DFT results

When CO on amorphous Al2O3 with 7.2 OH/nm² (non-dissociative adsorption, θ = 0.90 nm⁻²) is calculated with RPBE-D3//r²SCAN+rVV10 (remark: not checked against measurements; one small patch, and a learned potential made the glass; the surface is metastable, as it has a lower form), the adsorption energy (negative if bound) is -0.31 eV.
We ran r²SCAN + T-matrix and Boltzmann transport on a Ga_C center in 4H-SiC (polytype 4H, site C_h, q = -1, N_def = 1E20 cm^-3, carrier scattering excluded, direction-averaged) (remark: this method missed its lab check on dopants that give free carriers; the defect's scattering is probably a little low) and found that its lattice thermal conductivity at 300 K with defect scattering from force-constant changes only is 274 W/mK.
We ran optB88-vdW//rev-vdW-DF2 on the reaction Ni(EtCp)2* → Ni(cyclo[C(CHCH3)CHCHCHCH])(EtCp)* + H* on Al/Ni-terminated NiAl(110) precovered with 12.2 Al per nm² (1.64 nm² cell) (remark: the same calculation in rev-vdW-DF2 missed its lab check on clean surfaces' barriers) and found that its E_TS − E_IS, with the adsorbed reactant as initial state is 1.15 eV and its TS energy vs. gas-phase reactant is -0.54 eV.
We ran r2SCAN meta-GGA on N migration by the vacancy mechanism in hexagonal La2O3 [P-3m1] (path: the lowest for long-range travel within one plane, on O's site, paired with a vacancy of O, charge -1) (remark: a rival form or path lies close; not checked against measurements) and found that its E_m(ΔV/V_0 = -1.5%, hydrostatic strain) is 1.759 eV, its E_m(ΔV/V_0 = +1.5%, hydrostatic strain) is 1.675 eV, its migration energy at -2% biaxial strain in the (001) plane is 1.638 eV, its migration energy at -1% strain under uniaxial stress along [100], most favorable orientation is 1.696 eV and its migration energy at +1% strain under uniaxial stress along [100], most favorable orientation is 1.710 eV.
When the gas-phase dissociation Ru(allyl)I(CO)⁺ → RuI(CO) + allyl⁺ is calculated with ωB97M-V//ωB97X-D3(BJ) (remark: not checked against measurements; a ground state's spin is unsure), the dissociation energy (T = 0 K) is 3.18 eV.
We ran HSE06-D3(BJ)//r²SCAN+rVV10 on the reaction [C5H7O2]* + Ru(EtCp)2 → EtCp* + [C5H7O2]Ru(EtCp)* (Ru(EtCp)2 = bis(ethylcyclopentadienyl)ruthenium) at a full inhibitor layer of acetylacetone (enol) (bound by Hacac + OH* → C5H7O2* + H2O; 3.1 per nm²), less one molecule per cell, on amorphous Ta2O5 with 4.7 OH/nm² (lateral cell area: 1.27 nm²) (remark: not checked against measurements; a lower path may exist; from a constrained structure, not a true saddle; one patch of a glass that a learned potential made; the constraint may raise the top; the slab has a lower form) and found that its transition-state energy referenced to the reactants at infinite separation is 3.41 eV and its activation energy from the adsorbed state is 4.62 eV.
When Ti-doped tetragonal Hf0.5Zr0.5O2 (P42/nmc) with 6.25% of the cation sites substituted (in-plane cell vectors of the polar phase's (111) plane scaled by -1% biaxial strain, own orientation of lowest energy, one special quasi-random Hf15Zr15Ti2O64 cell) is calculated with r²SCAN+rVV10 (remark: the tetragonal cell is distorted, and is tetragonal only on average), the Ti effective coordination number is 4.3, the mean bond length at Ti sites is 1.883 angstrom, the Hf effective coordination number is 6.3, the mean bond length at Hf sites is 2.115 angstrom, the Zr effective coordination number is 6.7 and the mean bond length at Zr sites is 2.149 angstrom.
We ran scalar-relativistic r²SCAN on the Ar–V pair (neutral atoms, isolated) (collision: head-on, energy: CM frame, electronic state: lowest found) (remark: not checked against measurements; r2SCAN's free V atom has a configuration that isn't the lowest in CCSD(T)) and found that its r_min(E = 1 eV) is 2.067 angstrom, its r_min(E = 3 eV) is 1.825 angstrom, its r_min(E = 10 eV) is 1.540 angstrom, its r_min(E = 30 eV) is 1.256 angstrom, its r_min(E = 100 eV) is 0.939 angstrom and its r_min(E = 300 eV) is 0.710 angstrom.
We ran r2SCAN meta-GGA on an O atom (bonded to 4 In at 2.15 to 2.26 Å) in amorphous In2O3 (a-In2O3) (defect-free quenched configuration #2) (remark: such values missed their lab check; a learned potential made the glass) and found that its ¹⁷O quadrupolar coupling constant C_Q is -2.58 MHz and its EFG asymmetry parameter η is 0.40.
We ran LAK on r²SCAN geometries on an O atom (bonded to 3 In and 1 Ga; 3.81 Å from the defect) at an O vacancy (charge +2; the missing O was bonded to 2 In, 1 Ga and 1 Zn; nearest metals Zn at 2.0 Å, In at 2.4 Å, Ga at 2.6 Å, In at 2.8 Å and Zn at 3.2 Å) in amorphous InGaZnO4 quenched at 3 K/ps (remark: such values missed their lab check; a learned potential made the glass) and found that its ¹⁷O quadrupolar coupling constant C_Q is 2.25 MHz.
We ran transition-state theory with Eckart tunneling on CCSD(T)//ωB97X-D3(BJ) on the gas-phase ligand exchange In(CH3)3 + SiCl4 → In(CH3)2Cl + SiCl3CH3 (remark: not checked against measurements; its basis overbinds saddles with such heavy atoms, so the barrier is probably too low) and found that its log10 of the high-pressure-limit rate constant (cm³ molecule⁻¹ s⁻¹) at 100 °C is -29.2, its log10 of the high-pressure-limit rate constant (cm³ molecule⁻¹ s⁻¹) at 200 °C is -26.3, its log10 of the high-pressure-limit rate constant (cm³ molecule⁻¹ s⁻¹) at 300 °C is -24.4 and its log10 of the high-pressure-limit rate constant (cm³ molecule⁻¹ s⁻¹) at 400 °C is -23.0.
We ran r²SCAN+rVV10//rev-vdW-DF2 on the surface reaction CH3NH(a) → CH3N(a) + H(a) on the Si termination of hexagonal MoSi2(10-11) (remark: not checked against measurements) and found that its reaction energy relative to isolated adsorbed species, without coadsorbate interactions is 0.12 eV.
We ran ωB97X-D3(BJ) on gaseous Hf(NMe2)2(OH)⁻ (singlet, anion of: bis(dimethylamido)(hydroxo)hafnium) and found that its zero point energy (ZPE) is 4.719 eV.
When the gas-phase dissociation C6H5F → C6H4F (SMILES Fc1[c]cccc1) + H (parent molecule: fluorobenzene) is calculated with ωB97M-V//ωB97X-D3(BJ) (remark: not checked against measurements), the bond dissociation energy D_0 is 4.94 eV.
We ran HSE06 hybrid DFT on wurtzite GaN with Ca on 25% of the cation sites and Ta on 12.5% of the cation sites (stress-free, one quasi-random Ga30Ca12Ta6N48 cell) (remark: this method missed its lab check) and found that its calculated band gap (counting any defect levels) is 2.35 eV.
When the reaction N-AlEt2* + NH3 + NH3 → N-AlEt(NH2)* + C2H6 + NH3 (co-reactant's ligand exchange; following N-H* + AlEt3 → N-AlEt2* + C2H6; the grafted Al is bonded to one N and one NH2 of the surface) on AlN(10-10) with Al-NH2 and N-H surface groups, one on each top Al and N atom (0.93 nm² slab cell) is calculated with transition-state theory on HSE06-D3(BJ)//r²SCAN+rVV10 (remark: r2SCAN+rVV10 missed its lab check on barriers; a higher saddle may lie on the way; a lower path may exist), the log₁₀ of the first-order rate constant for reaction from the adsorbed state, in s⁻¹, at 100 °C is -14.0, the log₁₀ of the first-order rate constant for reaction from the adsorbed state, in s⁻¹, at 200 °C is -8.9, the log₁₀ of the first-order rate constant for reaction from the adsorbed state, in s⁻¹, at 300 °C is -5.5 and the log₁₀ of the first-order rate constant for reaction from the adsorbed state, in s⁻¹, at 400 °C is -3.2.